SG4 gives tetragonal Al$_8$Mn$_4$Ca in I4/mmm, No. 139 (remark: not the ground state; doubtful) a DOS within ~0.4 eV of E$_F$ of 0.749 states/eV per atom.